With BEEF-vdW, we obtain for Ba2Y2O5 (C2/m) (-4.5% uniaxial strain along [100]) an energy relative to the unstrained structure of 12.99 meV atom⁻¹ and a uniaxial stress (tension positive) of -5.074 GPa.
Calculations on Au2Ga2Se3S (Pm) with HSE06+D3 yield an average distance from the Ga site to its 4 nearest neighbors of 2.405 angstrom.
With LDA, we obtain for MgYAgCu (F-43m) a DOS within ~0.2 eV of EF of 0.760 states/eV per atom and an average band velocity magnitude at EF of 4.851 10⁵ m/s.
Calculations on rock-salt indium nitride (Fm-3m) with PBEsol yield a DOS within ~0.4 eV of EF of 0.143 states/eV per atom and an ω_max(Γ) of the simulation cell of 479.0 cm⁻¹.
Calculations on MgYScPt2 (I-4m2) with r2SCAN (remark: without LO-TO splitting) yield a highest optical phonon frequency at Γ of 345 cm⁻¹.
With PET-OMAD-S+D3(BJ) (machine-learned potential), we obtain for InAlTe3 (P2_1/m) (remark: doubtful: it relaxed to a cell whose proportions differ from the given one's by over 8%) a Hill-averaged shear modulus GH of 9.35 GPa, an E_VRH of 25.02 GPa, a Voigt-Reuss-Hill Poisson ratio ν_VRH of 0.338, an aggregate compressional wave velocity VP of 2.593 km/s, a transverse elastic wave velocity in the polycrystal of 1.283 km/s and a θD from the mean sound velocity of 136.9 K.
With r2SCAN, we obtain for Ba2MgCdZn2Se6 (C2/m) a volume of 26.0 Å³ per atom.
Calculations on In4LiI5 (R-3m) (on the lattice of Ag4LiI5) with HSE06 yield a calculated VBM–CBM gap of 0.00 eV.
With r2SCAN, we obtain for PbZn3SSe3 (Cm) a directional harmonic mean hole mass ⟨1/mh*⟩⁻¹ of 0.688 m₀.
With LDA, we obtain for Hf3ScTi4Sb4 (I4mm) (remark: doubtful: it includes the strain energy of another functional's geometry) a ΔHf of -0.60 eV per atom.
Calculations on Ag2TeI6 (R-3) with HSE06+D3 yield a lowest optical phonon frequency at Γ (imaginary shown as negative) of 12.30 cm⁻¹.
Calculations on GePb5C2 (P3m1) with LDA yield a DOS within ~0.2 eV of EF of 0.299 states/eV per atom.